HSE06 hybrid DFT run on LaMn₂BSi₂ in #123, substitutional C on the B site (C_B), 1 out of 4 (remark: doubtful: it includes the strain energy of another functional's geometry) finished: substitution energy = -2.08 eV
PBEsol+D3(BJ) run on Rb3KS2 in P-4m2, Bi substituting for S, 1 in 8 finished: net spin magnetisation per cell = 1.001 μ_B
HSEsol run on Ti4GaC2 in Cmcm, neutral Ti vacancy (4-fold site), 42-atom cell finished: D(E) averaged from about 0.4 eV below to about 0.4 eV above E_F = 0.366 states/eV per atom
r2SCAN+D3(BJ)-ATM run on VTlF₂ in #166 finished: magnetization M = 0.75 μ_B/atom
PET-OMat-S (machine-learned potential) run on Mn₃CoAl₄ in #123, substitutional Ge on the Al site (Ge_Al) (12-fold site), 1 out of 16 finished: substitution energy = 0.46 eV
r2SCAN+rVV10 run on FeCoSi in #189, neutral Fe-on-Co antisite defect (Fe_Co), 27 atoms per supercell finished: D(E) averaged from about 0.4 eV below to about 0.4 eV above E_F = 0.497 states/eV per atom, DOS spin polarization near E_F = -57.89 %, net spin magnetisation per cell = 28.93 μ_B, maximum site-projected spin moment = 2.675 μ_B
optPBE-vdW run on CsPbBiCl₆(112̄0) in #149, 14.6 Å thin film (remark: doubtful: it includes the strain energy of another functional's geometry) finished: surface energy σ = 0.22 J m-2
HSE06 hybrid DFT run on Ga₂Al₂NP₃(112̄0) in #156, 3.7 Å thin film (remark: doubtful: it includes the strain energy of another functional's geometry) finished: surface energy σ = 0.39 J m-2
HSE06 hybrid DFT run on ScPtGaAl in #36, substitutional Cd on the Al site (Cd_Al), 1 out of 8 (remark: doubtful: it includes the strain energy of another functional's geometry) finished: substitution energy = 1.36 eV
DFT (PBEsol) run on 4H-ZnS in P63mc, Bi substituting for S (site 2 of 2), 1 in 16 finished: substitution energy = 3.66 eV
rVV10 run on BSF in #38, substitutional Br on the S site (Br_S), 1 out of 8 (remark: doubtful: the moment doesn't fit the electron count, so bands are partly filled on this k-mesh) finished: net spin magnetisation per cell = 0.593 μ_B, maximum site-projected spin moment = 0.040 μ_B
r2SCAN meta-GGA run on Pt₃Ag₂(101̄1) in #166, 4.8 Å thin film finished: D(E) averaged from about 0.2 eV below to about 0.2 eV above E_F = 1.051 states/eV per atom
rVV10 run on TlCrO₂Cl₂ in #25 finished: B_0 = 39 GPa
HISS run on Pb₂CdS₂Se(010) in #1, 4.2 Å thin film (remark: doubtful: it includes the strain energy of another functional's geometry) finished: surface energy σ = 0.19 J m-2
r2SCAN+SOC run on Ti₃RhZn₂ in #99, neutral Ti vacancy defect (Vac_Ti) (next to 9 Ti and 5 Zn), 24 atoms per supercell finished: D(E) averaged from about 0.4 eV below to about 0.4 eV above E_F = 0.843 states/eV per atom
HSE06 hybrid DFT run on Hf₃Ru₄In in #12 finished: computed band-gap energy = 0.00 eV
DFT (PBEsol) run on Pd₄Cu₃As in #139, neutral Cu vacancy defect (Vac_Cu) (next to 4 As, 2 Cu and 8 Pd), 32 atoms per supercell finished: D(E) averaged from about 0.4 eV below to about 0.4 eV above E_F = 0.420 states/eV per atom
DFT (PBEsol) run on Ag5Cu3 in Pmm2 finished: ΔE_f = 0.06 eV per atom
SCAN run on YH₂Cl in #191 finished: m_e* = 0.64 m_e
DFT (PBEsol) run on Si₅Ge₂CSn₂ in #8 finished: computed band-gap energy = 0.00 eV
PET-OMat-S (machine-learned potential) run on MgHfZrIn in #47 finished: E_mix (ref. MgZr₂In and MgHf₂In, both P4/mmm) = -4.304 meV atom⁻¹
r2SCAN meta-GGA run on Fe₂Co₃Ni₂ in #160 finished: lattice parameter a = 2.488 Å, length of lattice vector c = 43.09 Å, D_calc = 8.754 g cm⁻³, average nearest-neighbor distance ⟨d_NN⟩ = 2.476 Å, min. internuclear distance = 2.448 Å
r2SCAN meta-GGA run on RuCoNiAl(100) in #119, 3.6 Å thin film finished: magnetization M = 0.80 μ_B/atom
DFT (PBEsol) run on Pd7Al in Fm-3m, neutral Pd vacancy (next to 2 Al and 10 Pd), 32-atom cell, Al-rich finished: defect formation energy = 1.15 eV